Calculated properties

According to AFQMC, B2NAs [I-42d] has an energy of cohesion of 5.133 eV/atom.

According to TM, V4ZnAlN2 [P-6m2] (remark: doubtful: the cell isn't fully relaxed) has an E_f of -0.77 eV/atom.

According to PET-OMat-S (machine-learned potential), Mo2TaVC2 [Cm] has a Voigt–Reuss–Hill shear modulus of 49.15 GPa, an E_Hill of 137.5 GPa, a Poisson's ratio (Voigt–Reuss–Hill average) of 0.399, a vL (polycrystal) of 5.452 km/s, a S-wave velocity of the polycrystalline material of 2.237 km/s and a Debye temperature ΘD from the average sound velocity of 323.8 K.

At the PBEsol level, LaGd2In [P4/mmm] (remark: not the ground state) shows an electronic DOS in a window of about ±0.2 eV centered on the Fermi energy of 0.956 states/eV per atom, a Fermi-surface average of vF of 2.675 10⁵ m/s, a spin polarization P close to the Fermi level of -19.29 % and a largest local magnetic moment (spin contribution) of 7.115 μ_B.

At the PBEsol level, PdIn2SnBi [P3m1] shows a mean atomic volume of 25.5 A^3/atom.

At the HSE06 level, Fe4Co5 [I4/mmm] (remark: doubtful: it relaxed to a cell whose proportions differ from the given one's by over 8%) shows a net magnetic moment μ of 2.46 μB/atom.

According to r2SCAN+D4, KNa2H3F6 [C2/m] has a conduction-band effective mass of 0.63 m0.

According to HSE06, CaZnSi [Imma] (fixed CaAlSi cell) has a computed VBM–CBM gap of 0.00 eV.